DFT results

amorphous Al₂O₃ with 7.2 OH per 100 Å² of surface, inhibitor layer of dichlorodimethylsilane (bound by SiMe2Cl2 + H* → SiC2H6Cl* + HCl), supercell area of 1.11 nm² by HSE06-D3(BJ)//r²SCAN+rVV10 (remark: r2SCAN+rVV10 missed its lab check on layers' densities and losses; one patch of a glass that a learned potential made; the slab has a lower form) → saturated surface coverage, with filling stopped when sites run out or the energy gain per further molecule is more than 1.0 eV below that of the first 3.6 molecules per nm²